crystal & symmetry & functional & result \\
\hline
MgSb$_2$Te$_4$ & R-3m & r2SCAN+rVV10 & net magnetization 0.00 μ_B/atom \\
Sc$_3$SiN$_2$ & P6$_3$/mmc & DFT (PBEsol) & atomic volume 13.5 Å3/atom \\